According to r²SCAN+rVV10, Fr3Cl2F (P-3m1) has an average Bader charge of Fr of 0.87 e, an average Bader charge of Cl of -0.86 e and an average Bader charge of F of -0.90 e.

According to r²SCAN+rVV10, C₁₆H₁₃FO₂S (P1̄, No. 2) has an average Bader charge of C of 0.06 e, an average Bader charge of H of 0.07 e, an average Bader charge of O of -1.24 e, an average Bader charge of S of 1.39 e and an average Bader charge of F of -0.70 e.

According to r²SCAN, Ca2 Ge3 Ni4 Sb1 (P4̄m2, No. 115) has an average Bader charge of Ca of 1.41 e, an average Bader charge of Ni of -0.41 e, an average Bader charge of Ge of -0.35 e and an average Bader charge of Sb of -0.12 e.

According to r²SCAN, KBr2F11 (I4/mcm) has an average Bader charge of K of 0.94 e, an average Bader charge of Br of 2.51 e and an average Bader charge of F of -0.54 e.